Calculated properties

At the HSE06 level, Y₂HfP₃ (No. 139) shows a formation energy of -1.67 eV per atom.
According to r2SCAN, SbAs₃N₄O₄ (No. 1) has a formation energy of -0.17 eV per atom.